compound  symmetry  system  method  result  measured
ordered Si₀.₅Ge₀.₅  P3m1, trigonal  under biaxial strain of +0.75% in the (0001) plane  GFN1-xTB (tight binding)  lowest optical phonon frequency at Γ (imaginary shown as negative) 58.01 1/cm  -
Ti4WCN4  P3m1  -  PET-OMat-S (machine-learned potential)  lowest optical phonon frequency at Γ (imaginary shown as negative) 82.07 1/cm  -
Y-Au-Cu compound YAuCu₄  F-43m, cubic  -  SevenNet-l3i5 (machine-learned potential)  lowest optical phonon frequency at Γ (imaginary shown as negative) 72.05 1/cm  -
Cu2TeSe  P-6m2  -1% biaxial strain in the (0001) plane  revPBE  lowest optical phonon frequency at Γ (imaginary shown as negative) 87.26 1/cm  -
tin zinc oxide (SnZn₃O₄)  P3m1, trigonal  -  MACE-MPA-0 (machine-learned potential)  lowest optical phonon frequency at Γ (imaginary shown as negative) 33.09 1/cm  -
Pb2SeTe  R-3m  +1% biaxial strain in the (0001) plane, other dimensions held  PBE  lowest optical phonon frequency at Γ (imaginary shown as negative) -28.21 1/cm  -
ordered Ta₀.₅Nb₀.₅P  Cm, monoclinic  -  PET-OMAD-S (machine-learned potential)  lowest optical phonon frequency at Γ (imaginary shown as negative) 124.8 1/cm  -
ordered In₀.₅Al₀.₅Sb  P3m1, trigonal  ε_[11-20] = -0.75%, uniaxial  PET-MAD-S 1.6 (machine-learned potential)  lowest optical phonon frequency at Γ (imaginary shown as negative) 40.48 1/cm  -
ordered Ge₀.₁₂₅Si₀.₈₇₅  Cm, monoclinic  0.5 GPa  PET-MAD-S 1.6 (machine-learned potential)  lowest optical phonon frequency at Γ (imaginary shown as negative) 102.1 1/cm  -
MoP  P-6m2  -1.2% biaxial strain in the (0001) plane  PBEsol  lowest optical phonon frequency at Γ (imaginary shown as negative) 415.8 1/cm  -
cubic AlN  F-43m, cubic  under biaxial strain of -1.6% in the (001) plane  PBEsol  lowest optical phonon frequency at Γ (imaginary shown as negative) 659.8 1/cm; mean electronic dielectric constant ε_∞ 4.615  unstrained AlN (zinc blende, F-43m): electronic permittivity 4.2
Cd₆S₄SeTe  P3m1, trigonal  -  Stillinger-Weber (force field)  lowest optical phonon frequency at Γ (imaginary shown as negative) 36.07 1/cm  -